Simulation summary

rutile tantalum dioxide in P4<sub>2</sub>/mnm, r2SCAN structure by LAK (remark: the lattice has imaginary phonons at 295 K in one or more functionals) -> mean Fermi velocity 6.31 ×10⁵ m/s
TaRh<sub>2</sub> in Pnma, r2SCAN structure, axes b < a < c by HSE06 hybrid DFT -> mean Fermi velocity 4.21 ×10⁵ m/s
Ba<sub>3</sub>Pt<sub>4</sub>Al<sub>4</sub> in Cmcm, r2SCAN structure, axes b < a < c by r2SCAN meta-GGA -> mean Fermi velocity 3.95 ×10⁵ m/s
ZrPtSi in Pnma, r2SCAN structure, axes b < a < c by LAK -> mean Fermi velocity 3.52 ×10⁵ m/s
La<sub>2</sub>Ni<sub>3</sub> in Cmce, r2SCAN structure, axes a < c < b by r2SCAN meta-GGA -> mean Fermi velocity 2.83 ×10⁵ m/s
ScPdGe in P-62m, r2SCAN structure by LAK -> mean Fermi velocity 4.28 ×10⁵ m/s
L12 Al<sub>3</sub>Lu in Pm-3m, r2SCAN structure by r2SCAN meta-GGA -> mean Fermi velocity 10.4 ×10⁵ m/s
SrPtSb in P-6m2, r2SCAN structure by HSE06 hybrid DFT (remark: without dispersion, so weakly bound layers or chains may lie too far apart) -> mean Fermi velocity 8.70 ×10⁵ m/s
Hf<sub>4</sub>CuSi<sub>4</sub> in C2/m, r2SCAN structure, axes b < c < a by HSE06 hybrid DFT -> mean Fermi velocity 5.91 ×10⁵ m/s
YPdZn in P-62m, r2SCAN structure by r2SCAN meta-GGA -> mean Fermi velocity 4.25 ×10⁵ m/s
Rh<sub>3</sub>InPbS<sub>2</sub> in R-3m, r2SCAN structure by LAK -> mean Fermi velocity 3.94 ×10⁵ m/s
YPtAl in Pnma, r2SCAN structure, axes b < a < c by HSE06 hybrid DFT -> mean Fermi velocity 5.85 ×10⁵ m/s
Nb<sub>3</sub>Te in Pm-3n, r2SCAN structure by r2SCAN meta-GGA -> mean Fermi velocity 5.51 ×10⁵ m/s
CsCl-type ruthenium monosilicide, r2SCAN structure by HSE06 hybrid DFT -> mean Fermi velocity 13.1 ×10⁵ m/s
LuNiSn in Pnma, r2SCAN structure, axes b < a < c by HSE06 hybrid DFT -> mean Fermi velocity 6.46 ×10⁵ m/s
ZrCo<sub>3</sub>B<sub>2</sub> in P6/mmm, r2SCAN structure by r²SCAN + spin-orbit coupling (remark: the lattice has imaginary phonons at 295 K in one or more functionals) -> mean Fermi velocity 4.53 ×10⁵ m/s
CaGaN in P4/nmm, r2SCAN structure by r²SCAN + spin-orbit coupling -> mean Fermi velocity 9.18 ×10⁵ m/s
YAg<sub>2</sub>In in Fm-3m, r2SCAN structure by HSE06 hybrid DFT -> mean Fermi velocity 8.72 ×10⁵ m/s
In<sub>5</sub>Bi<sub>3</sub> in I4/mcm, r2SCAN structure by r²SCAN + spin-orbit coupling (remark: without dispersion, so weakly bound layers or chains may lie too far apart) -> mean Fermi velocity 4.60 ×10⁵ m/s
LaPt2Si2 in P4/nmm, r2SCAN structure by r2SCAN meta-GGA -> mean Fermi velocity 5.69 ×10⁵ m/s
LuAlB4 in Cmmm, r2SCAN structure, axes c < a < b by DFT (PBEsol) -> mean Fermi velocity 7.98 ×10⁵ m/s
V<sub>5</sub>SiB<sub>2</sub> in I4/mcm, r2SCAN structure by r2SCAN meta-GGA -> mean Fermi velocity 3.21 ×10⁵ m/s
ScNi<sub>2</sub> in Fd-3m, r2SCAN structure by LAK -> mean Fermi velocity 3.39 ×10⁵ m/s
Pt<sub>3</sub>Ge<sub>2</sub> in Cmcm, r2SCAN structure, axes a < c < b by r²SCAN + spin-orbit coupling -> mean Fermi velocity 6.75 ×10⁵ m/s
CaNi<sub>2</sub>P<sub>2</sub> in I4/mmm, r2SCAN structure by LAK -> mean Fermi velocity 5.41 ×10⁵ m/s
LaRhZn in Pnma, r2SCAN structure, axes b < a < c by r2SCAN meta-GGA -> mean Fermi velocity 3.79 ×10⁵ m/s
copper(I) phosphide in P-3m1, r2SCAN structure by LAK (remark: the lattice has imaginary phonons at 295 K in one or more functionals) -> mean Fermi velocity 6.97 ×10⁵ m/s
CaPdCd in Pnma, r2SCAN structure, axes b < a < c by HSE06 hybrid DFT -> mean Fermi velocity 8.40 ×10⁵ m/s
tetraberyllium boride in P4/nmm, r2SCAN structure by LAK -> mean Fermi velocity 12.6 ×10⁵ m/s
MoNiP in P-62m, r2SCAN structure by HSE06 hybrid DFT -> mean Fermi velocity 2.93 ×10⁵ m/s
NaPd<sub>3</sub>Si<sub>2</sub> in Imm2, r2SCAN structure, axes c < a < b by DFT (PBEsol) -> mean Fermi velocity 5.42 ×10⁵ m/s
C14 WBe<sub>2</sub>, r2SCAN structure by LAK -> mean Fermi velocity 4.66 ×10⁵ m/s